First-principles data

Calculations on MgPd₂Ag₆ (001) (space group C2/m) (6.0 Å thick film) with r2SCAN meta-GGA yield a surface energy σ of 1.17 J m-2.
With r²SCAN+SOC, we obtain for silicon at the carbon position in ordered Sc₂CS₀.₅Se₀.₅ (space group P-6m2) (1 out of 8) an electronic density of states near the Fermi level (within about 0.4 eV) of 0.105 states/eV per atom.
Calculations on a neutral germanium vacancy (next to 2 Ge and 2 Si) in ordered Si₀.₅Ge₀.₅ (space group P-4m2) (supercell of 64 atoms) with HLE16 yield a maximum spin magnetic moment on a single atom of 0.291 μB.
With r²SCAN+rVV10, we obtain for a neutral boron interstitial defect in perovskite LiNiH₃ (supercell size: 40 atoms, reference: pure elements) (remark: doubtful) a defect formation energy of 2.87 eV.
With r²SCAN+D3(BJ), we obtain for a 2D slab of PuBr3-type NdBr₃ (1-layer slab) a directional harmonic mean hole mass ⟨1/mh*⟩⁻¹ of 0.535 m_e and a maximum spin magnetic moment on a single atom of 3.041 μB.
Calculations on Rb₂LiIrH₆ (11-20) (space group P-3m1) (8.9 Å thick film) with PET-OMat-S+D3(BJ) (machine-learned potential) yield a surface energy σ of 0.46 J m-2.
Calculations on the (001) surface of KBH4 (space group P42/nmc) (6.5 Å film) with DFT-LDA yield a theoretical E_gap of 5.45 eV.
Calculations on a neutral lithium interstitial defect in Ba₂UNiO₆ (space group Fm-3m) (supercell of 40 atoms) with r2SCAN meta-GGA yield a total magnetization of the cell of 9 μB and a maximum spin magnetic moment on a single atom of 1.620 μB.
Calculations on a neutral Te interstitial in La8PtAs3Te4 (space group R-3m) (32-atom cell, from the pure elements) with SCAN (remark: doubtful: it includes the strain energy of another functional's geometry) yield a defect formation energy of -1.28 eV.
With r2SCAN meta-GGA, we obtain for selenium at the tellurium position in Pt₂Bi₃Te (space group P-3) (1 out of 6) an electronic density of states near the Fermi level (within about 0.4 eV) of 0.427 states/eV per atom.
With HSE06 hybrid DFT, we obtain for a neutral sulfur vacancy (next to 1 Hg and 3 Zn) in ordered Mg₀.₅Hg₀.₂₅Zn₀.₂₅S (space group P3m1) (supercell of 32 atoms) a theoretical largest spacing between adjacent energy levels near the Fermi level of 2.122 eV and a theoretical energy gap between occupied and unoccupied states of 2.122 eV.
Calculations on rhenium at the zinc position in LiNbO3-type ZnSnO₃ (1 out of 8) with HISS yield a theoretical largest spacing between adjacent energy levels near the Fermi level of 1.437 eV, a theoretical energy gap between occupied and unoccupied states of 1.277 eV and a total magnetization of the cell of 3 μB. In experiments on undoped ZnSnO3 (R3c), the band gap is 3.4 eV.